Simulation summary

Calculations on the mean line of the regular Si atoms inside the amorphous HfSiO4 in a stack of HfSiO4 on Si(001) with PBEsol ΔSCF on HSE06 geometries (remark: one small model of the interface; includes this model's interface dipole) yield a Si 2p XPS peak position in binding energy (Si VBM at zero, calibrated to one measured peak) of 102.71 eV.